With DD-r2SCAN, we obtain for a substitutional Hf impurity at the Al site adjacent to a missing N atom in w-aluminum nitride (spin state with total moment 2 μB for defect charge 0 and 1 μB for defect charge -1) (remark: from an extrapolated curve; such barriers missed their lab check, and real ones can be far lower) a classical barrier to electron trapping by the defect in charge state 0, from configuration-coordinate curves of 0.43 eV.
Calculations on a substitutional Mo impurity at the Si site in 3C-silicon carbide (F-43m, #216) (spin state with total moment 1 μB for defect charge +1 and 2 μB for defect charge 0) with HISS (remark: from an extrapolated curve; such barriers missed their lab check, and real ones can be far lower) yield a classical barrier for hole capture at charge state 0 (configuration-coordinate diagram) of 0.76 eV.
Calculations on a substitutional P impurity at the O site in wurtzite zinc(II) oxide (P63mc, #186) (spin state with total moment 1 μB for defect charge +6 and 0 μB for defect charge +5) with r2SCAN meta-GGA (remark: it has rearranged away from the named sites; the same atoms are lower as another defect; an unsure charge correction; one vibration describes it poorly; one charge would lose its carrier to a band; such barriers missed their lab check, and real ones can be far lower) yield a classical barrier to electron trapping by the defect in charge state +6, from configuration-coordinate curves of 1.33 eV and a classical barrier for hole capture at charge state +5 (configuration-coordinate diagram) of 0.88 eV.
With HISS, we obtain for a substitutional O impurity at the N site adjacent to the H interstitial in β-silicon nitride (N site type: 3 × Si at mean 1.74 Å, spin polarization 0 μB at q = -2 and 1 μB at q = -3, metastable minimum used for q = -2) (remark: it has rearranged away from the named sites; one charge is never the lowest (negative U); the pair isn't bound at some charges; such barriers missed their lab check, and real ones can be far lower) a classical barrier to electron trapping by the defect in charge state -2, from configuration-coordinate curves of 0.20 eV and a Marcus electron-capture barrier, q = -2 of 0.17 eV.